With r2SCAN meta-GGA, we obtain for Cu10Ge3 (space group P63/m) a number of 3d electrons per copper atom in filled states of 9.8, a barycentre of the filled part of the Cu 3d band referenced to the Fermi energy of -3.45 eV, a number of 4s electrons per germanium atom in filled states of 1.6, a barycentre of the filled part of the Ge 4s band referenced to the Fermi energy of -9.24 eV, a number of 4p electrons per germanium atom in filled states of 3.5 and a barycentre of the filled part of the Ge 4p band referenced to the Fermi energy of -4.28 eV.
Calculations on MnCu$_{5}$Al$_{2}$ (space group P4/mmm, no. 123) with r2SCAN meta-GGA yield a number of 3d electrons per manganese atom in filled states of 5.6, a barycentre of the filled part of the Mn 3d band referenced to the Fermi energy of -3.19 eV, a number of 3d electrons per copper atom in filled states of 9.7, a barycentre of the filled part of the Cu 3d band referenced to the Fermi energy of -3.59 eV, a number of 3p electrons per aluminum atom in filled states of 2.9 and a barycentre of the filled part of the Al 3p band referenced to the Fermi energy of -3.81 eV.
Calculations on C$_{8}$H$_{14}$Cl$_{4}$O$_{5}$Sn$_{2}$ (space group P-1, no. 2) with r2SCAN+rVV10 yield a number of 5s electrons per tin atom in filled states of 1.0, a normalized first moment of the occupied Sn 5s projected density of states about the VBM of -5.62 eV, a number of 5p electrons per tin atom in filled states of 1.3, a normalized first moment of the occupied Sn 5p projected density of states about the VBM of -3.74 eV, a number of 1s electrons per hydrogen atom in filled states of 0.8 and a normalized first moment of the occupied H 1s projected density of states about the VBM of -5.81 eV.
With r2SCAN+rVV10, we obtain for GaSnBrCl4 (space group C2/m) a number of 4s electrons per gallium atom in filled states of 0.9, a normalized first moment of the occupied Ga 4s projected density of states about the VBM of -8.90 eV, a number of 4p electrons per gallium atom in filled states of 1.5, a number of 5s electrons per tin atom in filled states of 1.9, a normalized first moment of the occupied Sn 5s projected density of states about the VBM of -4.48 eV and a number of 5p electrons per tin atom in filled states of 1.4.